Hf2CuZnGe2 (P42/mmc), (112) surface
functional: r²SCAN
adsorption energy of H by r2SCAN: -0.36 eV

Pd-Au-Sn compound Pd₅AuSn₂ (#123), (112) surface plane, slab: large
functional: r²SCAN
adsorption energy of H by r2SCAN: -0.60 eV
adsorption energy of S by r2SCAN: -0.76 eV
adsorption energy of H less that of S by r2SCAN: 0.16 eV

(001) ordered ZrCoGa₁.₅Al₃.₅ surface (#25), slab: large
functional: r²SCAN
adsorption energy of H by r2SCAN: -0.61 eV
adsorption energy of N by r2SCAN: -1.28 eV
adsorption energy of H less that of N by r2SCAN: 0.67 eV

Cu3Cd2Ge (P4132), (100) surface, slab: large
functional: r²SCAN
adsorption energy of H by r2SCAN: -0.29 eV

rock-salt LaO (Fm-3m), (100) surface, slab: large
functional: r²SCAN
adsorption energy of H by r2SCAN: -0.68 eV
adsorption energy of CH3 by r2SCAN: -0.04 eV
adsorption energy of H less that of CH3 by r2SCAN: -0.64 eV

Co-Ni-Cu compound CoNi₄Cu₁₁ (#160), (0001) surface plane, slab: large
functional: r²SCAN
adsorption energy of H by r2SCAN: -0.43 eV
adsorption energy of S by r2SCAN: -1.39 eV
adsorption energy of H less that of S by r2SCAN: 0.97 eV

nickel zinc silicide (Ni₂ZnSi) (#225), (110) surface plane, slab: large
functional: r²SCAN
adsorption energy of H by r2SCAN: -0.51 eV

CsNiCuAs2 (P4/nmm), (001) surface, slab: large
functional: r²SCAN
adsorption energy of H by r2SCAN: 0.38 eV
adsorption energy of CO by r2SCAN: -0.44 eV
adsorption energy of H less that of CO by r2SCAN: 0.83 eV

(001) Ag₃₀Cu₄Te₃I₃₂ surface (#3), slab: large
functional: r²SCAN
adsorption energy of H by r2SCAN: 0.73 eV
adsorption energy of CO by r2SCAN: -0.77 eV
adsorption energy of H less that of CO by r2SCAN: 1.50 eV

(0001) hexagonal Ni₃Sn surface, slab: large
functional: r²SCAN
adsorption energy of H by r2SCAN: -0.92 eV
adsorption energy of S by r2SCAN: -1.86 eV
adsorption energy of H less that of S by r2SCAN: 0.94 eV

Ni-Zn-Ga compound Ni₆ZnGa₅ (#164), slab: large
functional: r²SCAN
adsorption energy of H by r2SCAN: -0.43 eV
adsorption energy of H less that of Cl by r2SCAN: 0.58 eV

magnesium copper silicide (Mg₆Cu₁₆Si₇) (#225)
functional: r²SCAN
remark: −0.60 eV on another face
adsorption energy of H by r2SCAN: -0.36 eV

Ir-Bi compound IrBi₂ (#157), (0001) surface plane, slab: large
functional: r²SCAN
adsorption energy of H by r2SCAN: -0.03 eV
adsorption energy of CO by r2SCAN: -0.33 eV
adsorption energy of H less that of CO by r2SCAN: 0.30 eV

NiIr2Sn6 (Immm), slab: large
functional: r²SCAN
adsorption energy of H by r2SCAN: -0.24 eV
adsorption energy of O by r2SCAN: 0.98 eV

(021) ThSiO surface (#63)
functional: r²SCAN
adsorption energy of H by r2SCAN: -0.29 eV

Cu4Ga3OsTe8 (P-4), (101) surface, slab: large
functional: r²SCAN
adsorption energy of H by r2SCAN: -0.42 eV
adsorption energy of S by r2SCAN: -0.73 eV
adsorption energy of H less that of S by r2SCAN: 0.31 eV